| formula | symmetry | case | functional | remark | result |
|---|---|---|---|---|---|
| Mn2NiCdSb2 | R3m | - | PBEsol | - | length of lattice vector a 3.988 angstrom; lattice parameter c 26.11 angstrom; theoretical density 7.266 g/cm3; mean NN distance 2.568 angstrom |
| ordered In0.75Ga0.25 | Cmmm | - | PET-OMat-S (machine-learned potential) | - | lowest Γ-point phonon frequency excluding acoustic modes (imaginary reported as negative) 27.79 cm⁻¹ |
| TiWSi4 | F222 | -1.6% (001) biaxial strain | PBEsol | - | largest Ti–ligand distance in the first coordination shell 3.167 angstrom; lattice strain perpendicular to the (001) planes 1.029 % |
| CdTiN2 | R-3m | - | PBEsol | - | hole effective mass m_h* harmonically averaged over directions 0.313 m_e |
| ordered TiGe0.5Si0.5O4 | C2/m | lattice fixed to that of Sn2GeSiO8 | r2SCAN | - | hole effective mass m_h* harmonically averaged over directions 1.710 m_e |
| Ga4PAs3 | I-42m | - | PET-OMat-S (machine-learned potential) | - | atomic volume 23.0 Å3/atom |
| TiAg3 | Pm-3m | - | LDA | - | atomic volume 16.4 Å3/atom |
| Mg9GdPb4 | I4/mcm | - | PBE+U | - | atomic volume 26.3 Å3/atom |
| CdSiBi2 | P3m1 | - | LDA | - | lowest Γ-point phonon frequency excluding acoustic modes (imaginary reported as negative) 20.69 cm⁻¹ |
| Ga4Se3S | P3m1 | - | rev-vdW-DF2 | - | heat of formation -0.59 eV atom⁻¹ |
| MoReS4 | P-6m2 | - | rev-vdW-DF2 | - | heat of formation -0.71 eV atom⁻¹ |
| ordered BaZr0.5Hf0.5O3 | P4/mmm | - | MACE-MPA-0+D3(BJ) (machine-learned potential) | - | atomic volume 14.9 Å3/atom |
| ordered YIn0.5Ga0.5O3 | P-6m2 | under uniaxial strain of +1% in the [11-20] direction | PBE0@PBE | - | computed band gap 4.66 eV |
| SnSb2Te4 | - | 2D sheet, ε_biax = +1.6% in plane | LDA | - | lowest Γ-point phonon frequency excluding acoustic modes (imaginary reported as negative) 33.47 cm⁻¹ |
| NbVO4 | I4_1md | - | r2SCAN | doubtful: it includes the strain energy of another functional's geometry | heat of formation -2.74 eV atom⁻¹ |
| MnV3O6F2 | Amm2 | - | PBE+U | - | length of lattice vector a 12.29 angstrom; b-axis lattice constant 6.339 angstrom; lattice parameter c 6.713 angstrom |